## gas-phase dissociation Hf(NMe2)2(NEtMe) → Hf(NMe2)(NEtMe) + NMe2
r²SCAN-D4//ωB97X-D3(BJ) results
remark: not checked against measurements
BDE at 0 K: 4.05 eV

## amorphous InGaZnO4, O atom (bonded to 2 In and 1 Zn; 3.18 Å from the defect) at interstitial H (charge -1; as a hydroxyl; nearest metals Zn at 2.4 Å, Ga at 2.7 Å, In at 2.8 Å, In at 2.9 Å and Zn at 3.3 Å)
r2SCAN meta-GGA results
remark: not checked against measurements; a learned potential made the glass; metals trap two of the electrons, and in HSE06 such forms are almost never as stable as charge +1; includes a lasting rearrangement of the glass; without the cell's charged background, about 0.2 eV higher per unit of positive charge; with the core hole its sign may differ
O 1s binding energy shift in the initial-state approximation, relative to the O mean in the pristine film: -0.37 eV
initial-state chemical shift of the O 1s XPS binding energy from the same atom's defect-free value: -0.21 eV

## single gas-phase pair of neutral He and Hf atoms, lowest electronic state found
scalar-relativistic r²SCAN results
HOMO energy at 0.35 Å: -4.15 eV
HOMO energy at 0.4 Å: -3.78 eV
HOMO energy at 0.45 Å: -4.46 eV
HOMO energy at 0.5 Å: -4.61 eV
HOMO energy at 0.6 Å: -4.82 eV
HOMO energy at 0.7 Å: -4.77 eV

## amorphous Si3N4 with 4.3 NH2 and 4.3 NH per nm², reaction N-H* + HfCpCl3 → N-Hf(C5H5)Cl2* + HCl (HfCpCl3 = trichloro(cyclopentadienyl)hafnium) at a full inhibitor layer of acetylacetone (enol) (bound by Hacac + NH2* → C5H7O2* + NH3; 3.4 per nm²), less one molecule per cell,, 1.16 nm² cell, gas at 10 Pa
transition-state theory on ωB97M-V//r²SCAN+rVV10 results
remark: not checked against measurements; from a constrained structure, not a true saddle; its edge-sharing tetrahedra may be unusually reactive; one patch of a glass that a learned potential made; the separated products may be too high; the slab has a lower form; with estimated vibrations
log10(net TOF / s⁻¹) at 150 °C, without competing reactions: -16.4
log10(net TOF / s⁻¹) at 250 °C, without competing reactions: -14.0
log10(net TOF / s⁻¹) at 350 °C, without competing reactions: -12.4